DFT results

According to r²SCAN with spin–orbit coupling, electrons in CuBS2 in P21 (remark: The undoped crystal's own electrons and holes change the coefficient by 10 μV/K or more up to 10¹⁸ per cm³ at 900 K, and the second set's often at heavier doping and lower temperature too. Those values hang on the gap, and on giving electrons and holes the same relaxation time. r2SCAN usually makes a gap too narrow. HSE06 gives these bands a gap of 1.96 eV) has a Seebeck coefficient at 900 K (doping 1e+18 per cm³) of -625 μV/K, a Seebeck coefficient at 900 K (doping 1e+19 per cm³) of -528 μV/K, a Seebeck coefficient at 900 K (doping 1e+20 per cm³) of -332 μV/K and a Seebeck coefficient at 900 K (doping 1e+21 per cm³) of -142 μV/K.